{"compound": "Ti-Zn-Ga compound TiZnGa", "space_group": "P-6m2", "method": "HSE06", "calculated Eg [eV]": 0.0}
{"compound": "Rh-Sn compound RhSn2", "space_group": "I4/mcm", "system": "(1 0 1)-oriented surface, 4.2 Å film", "method": "PBEsol", "near-Fermi-level density of states (DOS, window half-width ≈ 0.2 eV) [states/eV per atom]": 0.669}